Calculated properties

cassiterite (SnO2)
functional: GGA-PBEsol
ρ: 6.830 g/cc
mean NN distance: 2.067 angstrom
a-axis lattice constant: 4.773 angstrom
c lattice constant: 3.216 angstrom
minimum distance from Sn to any other atom: 2.067 angstrom
observed: density 6.95 g/cm³ (298 K), a = 4.737, c = 3.185 Å (tetragonal)